Calculated properties

- the reaction Ru(C6H6)(tmm)* → Ru(tmm)* + C6H6* on Ru(0001) precovered with 10.1 O per nm², 1.59 nm² cell, tmm: trimethylenemethane: harmonic transition-state theory on RPBE//rev-vdW-DF2 (remark: the path may rise further; only an estimate, as no saddle converged; may be too fast, as any rise to the separated fragments isn't counted) log₁₀ of the reaction probability per gas-surface collision at 300 °C, without blocking by the layer -14.2